Simulation summary

## CaPdCuZn (space group R3m)
vdW-DF-C09 results
remark: doubtful: it includes the strain energy of another functional's geometry
E_f: -0.36 eV per atom

## monoclinic Pt4SSe4Te3 (space group Pm, no. 6), sheet, 1 layer thick
r²SCAN+D3(BJ) results
E_f: -0.35 eV per atom

## rhombohedral Pb4SSe2Te (space group R3m, no. 160)
optPBE-vdW results
remark: doubtful: it includes the strain energy of another functional's geometry
E_f: -0.57 eV per atom

## rhombohedral LaO3Y (space group R-3, no. 148)
MACE-MPA-0 (machine-learned potential) results
E_f: -3.60 eV per atom

## Sc3Cu3SeS5 (space group P31m)
vdW-DF2 results
E_f: -1.40 eV per atom

## triclinic CaCuGe3Pd2Sr (space group P1, no. 1)
r²SCAN results
E_f: -0.63 eV per atom

## tetragonal Ir5Ru4 (space group I4/mmm, no. 139)
GGA-PBEsol results
E_f: -0.03 eV per atom

## SnInS2Br (space group P21/m)
rev-vdW-DF2 results
E_f: -0.72 eV per atom

## tetragonal AgMnZn (space group P4/nmm, no. 129)
HSE results
remark: doubtful: it includes the strain energy of another functional's geometry
E_f: 0.70 eV per atom

## MgLa2Co2 (space group C2/m)
r²SCAN results
E_f: 0.10 eV per atom

## Rb2K2LiAgAs2 (space group P-1)
vdW-DF results
remark: doubtful: it includes the strain energy of another functional's geometry
E_f: -0.55 eV per atom

## rhombohedral Au2Bi2InSb (space group R3m, no. 160)
PET-OMat-S (machine-learned potential) results
E_f: -0.06 eV per atom

## monoclinic AsI5Pb4 (space group C2/m, no. 12)
LAK results
remark: doubtful: it includes the strain energy of another functional's geometry
E_f: -0.77 eV per atom

## trigonal AuIn2NiPd (space group P3m1, no. 156)
r²SCAN+rVV10 results
E_f: -0.31 eV per atom

## tetragonal Au6Cu2TiZr3 (space group I4mm, no. 107)
PET-OMat-S (machine-learned potential) results
E_f: -0.47 eV per atom

## cubic Bi3Pu4Sb (space group Pm-3m, no. 221)
PET-OMat-S (machine-learned potential) results
E_f: -0.47 eV per atom

## trigonal Sn5Te7 (space group P-3m1, no. 164)
HSE results
remark: doubtful: it includes the strain energy of another functional's geometry
E_f: -0.20 eV per atom

## LuH2Br (space group R-3m)
r²SCAN+D4+SOC results
E_f: -1.29 eV per atom

## monoclinic Fe2O7P2 (space group C2/m, no. 12)
HSE results
remark: doubtful: it includes the strain energy of another functional's geometry
E_f: -2.09 eV per atom

## cubic CrMnV2 (space group Fm-3m, no. 225)
GGA-PBEsol results
E_f: -0.22 eV per atom

## triclinic Al3Cu2Ni3 (space group P-1, no. 2)
LDA results
remark: doubtful: it includes the strain energy of another functional's geometry
E_f: -0.43 eV per atom

## trigonal C2HfNTi2 (space group P3m1, no. 156)
HSE results
remark: doubtful: it includes the strain energy of another functional's geometry
E_f: -1.31 eV per atom

## YbAl2Ge2 (space group P-3m1)
PET-OMat-S (machine-learned potential) results
remark: doubtful: it relaxed to a cell whose proportions differ from the given one's by over 8%
E_f: -0.38 eV per atom

## Ba5Ca (space group P-62m)
HSE results
remark: doubtful: it includes the strain energy of another functional's geometry
E_f: 0.03 eV per atom

## monoclinic BaS3Se3Ta2 (space group Cm, no. 8)
HSE results
E_f: -1.14 eV per atom

## monoclinic GeNi2Pd2Ru4Si7 (space group Cm, no. 8)
PET-OMat-S (machine-learned potential) results
E_f: -0.51 eV per atom

## cubic AsMo3 (space group Pm-3n, no. 223)
SevenNet-0 (machine-learned potential) results
E_f: -0.14 eV per atom

## Al3InGa2Te6 (space group Cm)
SCAN results
remark: doubtful: it includes the strain energy of another functional's geometry
E_f: -0.24 eV per atom

## orthorhombic AuNbTa (space group Ima2, no. 46)
MACE-MPA-0 (machine-learned potential) results
E_f: 0.12 eV per atom

## rhombohedral CdHg3S2Te2 (space group R3m, no. 160)
GGA-PBEsol results
E_f: -0.19 eV per atom

## orthorhombic CoNiPt2 (space group Pmm2, no. 25)
HSE results
remark: doubtful: it includes the strain energy of another functional's geometry
E_f: -0.32 eV per atom

## Ca3Ni7Ge2 (space group R-3m)
optB86b-vdW results
remark: doubtful: it includes the strain energy of another functional's geometry
E_f: -0.36 eV per atom